Simulation summary

We ran MGGAC on the (110) surface of Ra₂LuMoO₆ (radium lutetium molybdenum oxide) in Fm-3m, #225 (thickness t = 11.8 Å) and found that its work function is 2.75 eV.

When Cd₂Ge₂PBiAs₂ in C2, #5 is calculated with PET-OMat-S (machine-learned potential), the energy of formation is 0.00 eV/atom.